[rev-vdW-DF2] ZrSeTe [No. 156]: density of electronic states g(E) within roughly 0.4 eV on either side of the Fermi level = 0.274 states/eV per atom
[DFT-PBE] CaF2-type nickel disilicide, nickel-site iron (Fe(Ni)), 1 in 8: density of electronic states g(E) within roughly 0.4 eV on either side of the Fermi level = 0.221 states/eV per atom
[LAK] GaAlNAs [P3m1], neutral Ga vacancy (4-fold site), 32-atom cell: density of electronic states g(E) within roughly 0.4 eV on either side of the Fermi level = 0.125 states/eV per atom
[r²SCAN+SOC] Zr₂CSi [No. 26]: density of electronic states g(E) within roughly 0.4 eV on either side of the Fermi level = 0.283 states/eV per atom
[DFT (LDA)] GeSi₂C₂Sn [No. 156], neutral vacant germanium site (Va(Ge)), 24-atom cell: density of electronic states g(E) within roughly 0.4 eV on either side of the Fermi level = 0.207 states/eV per atom
[DFT-PBEsol] MoSiC₂ [No. 186], silicon-site gallium (Ga(Si)), 1 in 8: density of electronic states g(E) within roughly 0.4 eV on either side of the Fermi level = 0.434 states/eV per atom
[PBE+D3(BJ)] HfPt2Se6 [P-3m1], neutral O interstitial, 36-atom cell: density of electronic states g(E) within roughly 0.4 eV on either side of the Fermi level = 0.156 states/eV per atom
[rev-vdW-DF2] iron selenide (FeSe) [No. 129], selenium-site chlorine (Cl(Se)), 25% Cl (remark: doubtful: the cells may be in different spin or electronic states, so their differences needn't come from the stated change): density of electronic states g(E) within roughly 0.4 eV on either side of the Fermi level = 0.818 states/eV per atom, spin polarization ratio near the Fermi energy = 14.82 %, net spin magnetic moment per cell = 8.824 μB, largest local spin magnetic moment μ_spin = 2.137 μB
[DFT (r2SCAN)] C15 ZrMo₂ [No. 227]: density of electronic states g(E) within roughly 0.4 eV on either side of the Fermi level = 0.561 states/eV per atom
[DFT (r2SCAN)] TaWSe₄ [No. 187]: density of electronic states g(E) within roughly 0.4 eV on either side of the Fermi level = 0.340 states/eV per atom
[DFT-PBE] TaNbAl6 [C2/m], neutral Nb-on-Al antisite (next to 8 Al, 3 Nb and 1 Ta), 24-atom cell: density of electronic states g(E) within roughly 0.4 eV on either side of the Fermi level = 0.335 states/eV per atom
[DFT (LDA)] Ga₂NP [No. 160], neutral nitrogen self-interstitial (Nᵢ), 28-atom cell (remark: doubtful): density of electronic states g(E) within roughly 0.4 eV on either side of the Fermi level = 0.167 states/eV per atom
[DFT-PBE] WIr₃O₈ [No. 10]: density of electronic states g(E) within roughly 0.4 eV on either side of the Fermi level = 0.508 states/eV per atom
[DFT-PBEsol] TaAsBr, arsenic-site germanium (Ge(As)) in a sheet, 25% Ge: density of electronic states g(E) within roughly 0.4 eV on either side of the Fermi level = 0.584 states/eV per atom
[DFT-PBEsol] D023 zirconium trialuminide: density of electronic states g(E) within roughly 0.4 eV on either side of the Fermi level = 0.269 states/eV per atom
[DFT-PBEsol] epsilon-Au₃In, indium-site cadmium (Cd(In)), 12.5% Cd: density of electronic states g(E) within roughly 0.4 eV on either side of the Fermi level = 0.289 states/eV per atom